PBEsol ΔSCF on r2SCAN geometries predicts that interstitial rhodium in monoclinic hafnium oxide (charge +3, atom: Rh with 6 O at 2.01 to 2.16 Å and 2 Hf at 2.59 Å, part of the defect) (remark: such values missed their lab check, which had only other elements; less sure, as charge may have moved towards the hole) has a Rh 3d core-level shift with respect to Rh_Hf in the -1 charge state of 1.79 eV.